{"formula": "IrSi2", "sg": "Pnnm", "xc": "PET-OMat-S (machine-learned potential)", "bulk modulus [GPa]": 168}
{"formula": "KLaGeF6", "sg": "P3", "xc": "PBEsol", "volume [Å³ per atom]": 15.3}
{"formula": "RbNiH", "sg": "Cmcm", "xc": "r2SCAN+rVV10", "spin polarisation near the Fermi level [%]": -37.88, "largest spin moment on one atom [μB]": 0.299}
{"formula": "Ba4As2ClBr", "sg": "P2/m", "xc": "HSE12s", "calculated band gap [eV]": 1.73}
{"formula": "Zr4AgIn", "sg": "P2/m", "xc": "optB88-vdW", "density of states within about 0.4 eV of the Fermi level [states/eV per atom]": 0.949}
{"formula": "RbKBr2", "sg": "R-3m", "xc": "r²SCAN", "energy of formation [eV per atom]": -2.08}
{"formula": "CuSc2ZrO", "sg": "P4/mmm", "xc": "r²SCAN", "remark": "without LO-TO splitting", "top optical phonon [cm⁻¹]": 552}
{"formula": "Hf3Ni", "sg": "P4/mmm", "xc": "HSE06", "lowest optical phonon at the zone centre (negative if imaginary) [cm⁻¹]": 76.35}
{"formula": "V5Sn", "sg": "Cmmm", "xc": "r²SCAN", "density of states within about 0.2 eV of the Fermi level [states/eV per atom]": 0.864}
{"formula": "KInSe", "sg": "Cmcm", "xc": "PET-MAD-S 1.6 (machine-learned potential)", "volume [Å³ per atom]": 31.5}
{"formula": "Pt2Mg3In", "sg": "Pn-3m", "xc": "PBEsol", "volume [Å³ per atom]": 20.4}
{"formula": "IrW3O8", "sg": "Immm", "xc": "r²SCAN", "remark": "doubtful: the cell and its end members may not have kept one structure", "energy of mixing from IrO2 and WO2 in the P42/mnm structure [meV/atom]": 5.968}
{"formula": "Pb7Se5Te2", "sg": "R-3m", "xc": "PBEsol", "energy of formation [eV per atom]": -0.49}
{"formula": "Ca2La4CoNi3", "sg": "Cm", "case": "under biaxial strain of +2% in the (001) plane, other dimensions fixed", "xc": "r²SCAN", "lowest optical phonon at the zone centre (negative if imaginary) [cm⁻¹]": 39.34}
{"formula": "GeSiCSn", "sg": "P-4m2", "xc": "r²SCAN", "density of states within about 0.2 eV of the Fermi level [states/eV per atom]": 0.186}
{"formula": "Nb4VCrMn6", "sg": "I4/mmm", "xc": "GAM", "density of states within about 0.4 eV of the Fermi level [states/eV per atom]": 0.933}